Simulation summary

[PBE+D3(BJ)] CrO3 (space group Ama2), -3.6% biaxial strain in the (001) plane: longest O bond length in the first coordination shell = 1.746 Å, perpendicular strain ε_⊥ along the (001) normal = 2.819 %
[PBEsol] TaWO5 (space group Amm2, No. 38): longest O bond length in the first coordination shell = 2.127 Å
[PBE] PbAl2HfO6 (space group Imm2, No. 44), -2% biaxial strain in the (010) plane: longest O bond length in the first coordination shell = 2.136 Å, perpendicular strain ε_⊥ along the (010) normal = 2.212 %
[PBEsol] Bi4NO4Br (space group C2/m, No. 12), -4.5% uniaxial strain along [010]: longest O bond length in the first coordination shell = 2.464 Å, mean lateral strain ε_lat = 1.446 %
[PBE] Sr4AgCuO8 (space group C2/m, No. 12), -3% biaxial strain in the (001) plane: longest O bond length in the first coordination shell = 2.091 Å, perpendicular strain ε_⊥ along the (001) normal = 2.209 %
[PBEsol] BaCaTi2O6 (space group Imm2, No. 44), +1% biaxial strain in the (100) plane: longest O bond length in the first coordination shell = 1.997 Å, perpendicular strain ε_⊥ along the (100) normal = -0.445 %
[PBE] HfNb3O8 (space group Immm): longest O bond length in the first coordination shell = 2.103 Å
[PBEsol] K5AuO2I2 (space group Pbam, No. 55): longest O bond length in the first coordination shell = 2.019 Å